Calculated properties

a free-standing (100) film of 6 cation layers cut from non-polar orthorhombic (Pbcn) Hf0.5Zr0.5O2, indexed on a 4.9 × 5.7 × 5.2 Å cell, Hf and Zr in alternate planes, at -1.5% biaxial strain, bare | HSE06 on r2SCAN+rVV10 geometries (remark: not checked against measurements; it may have no barrier to the lower form; only metastable; the k-mesh can miss a band edge) | E_vac − E_CBM(bulk) at the surface with the higher vacuum level: 2.73 eV | electron affinity E_vac − E_C (bulk E_C, lower of the two faces' vacuum levels): 2.25 eV
freestanding (001)-oriented HfO2 thin film 8 cation layers thick, cut from the ferroelectric orthorhombic Pca2_1 phase, polar axis c, with 1 × (F⁻ added on the positive face and O replaced by F on the negative face) per 26 Å² cell | HSE06 on r2SCAN+rVV10 geometries (remark: not checked against measurements; the k-mesh can miss a band edge) | depth of the bulk conduction band minimum below the vacuum level of the positive polar face: 1.45 eV | electron affinity from the bulk CBM at the negative polar surface: 2.13 eV
a free-standing (111) film of 5 cation layers cut from polar orthorhombic (Pca21) ZrO2, polar axis c, with 5 H2O taken up on each face per 46 Å² cell | r2SCAN+rVV10 (remark: not checked against measurements; some molecules are loosely bound and turn easily; sensitive to the arrangement of H; the k-mesh can miss a band edge) | depth of the bulk conduction band minimum below the vacuum level of the positive polar face: 1.04 eV | electron affinity from the bulk CBM at the negative polar surface: 3.11 eV